We ran r2SCAN+rVV10 on C3H9ClOPdS (P21/c) and found that its conduction-band density-of-states effective mass is 9.3 m_0, its N_C (300 K) is 7.2e+20 cm⁻³, its spacing of the two lowest CBs is 0.00 eV, its effective hole mass is 8.6 m_0, its effective hole mass for density of states calculations is 8.1 m_0 and its effective density of states in the valence band at 300 K is 5.8e+20 cm⁻³. When Sc6CO2N2 (C2/m) is calculated with r2SCAN, the 46 component of the elastic stiffness tensor in Voigt notation is -11.2 GPa. When Cu2NbV3(PO4)6 (P1) is calculated with r2SCAN+U, the onset of opposite-spin states below the top of the valence band is 1.08 eV and the opposite-spin CBM relative to the overall CBM is 1.78 eV. We ran r2SCAN on AgCu2F8 (I222) and found that its average silver spin moment with its induced spin polarisation included is 1 μ_B.